Calculated properties

According to DFT-PBEsol, the (110) facet of CsCl-type OsAl (12.7 Å thick film) has a surface energy of 2.8 J m⁻².